formula & symmetry & case & functional & result & expt. \\
\hline
Sn2SSeTe2 & P3m1, no. 156 & (0001) biaxial strain, ε = -2% & rVV10 & density of electronic states g(E) within roughly 0.2 eV on either side of the Fermi level 0.425 states/eV per atom; strain energy per atom 3.610 meV per atom; average of the two in-plane principal stresses (tension taken as positive) -0.920 GPa & - \\
ZrRu2Ge & Fm-3m & - & PBEsol & density of electronic states g(E) within roughly 0.2 eV on either side of the Fermi level 0.085 states/eV per atom; Voigt–Reuss–Hill shear modulus 102.2 GPa; Hill Young's modulus E_H 266.9 GPa; elastic constant C11 386.3 GPa; elastic constant C12 150.4 GPa; elastic constant C44 92.85 GPa & - \\
hcp indium & P63/mmc, no. 194 & - & PBEsol & density of electronic states g(E) within roughly 0.2 eV on either side of the Fermi level 0.456 states/eV per atom; ⟨v_F⟩ 14.05 10⁵ m/s; Voigt–Reuss–Hill shear modulus 3.09 GPa; Hill Young's modulus E_H 9.05 GPa; elastic constant C11 50.76 GPa; elastic constant C12 45.22 GPa & In (A6, I4/mmm): shear modulus = 3.68 GPa; In (face-centred tetragonal, I4/mmm): Young's modulus = 10.8 GPa \\
VMoGe4 & C2/m & - & HSE06 & density of electronic states g(E) within roughly 0.2 eV on either side of the Fermi level 0.311 states/eV per atom & - \\